DFT results

Task: estimate the r2SCAN+rVV10 result for Tl2MnU2Se6 [C2/m].
Answer: calculated band gap 0.00 eV

Q: What does DFT-r2SCAN give for La4Ni2Au5 [P2/m]?
A: The calculated band gap is 0.00 eV.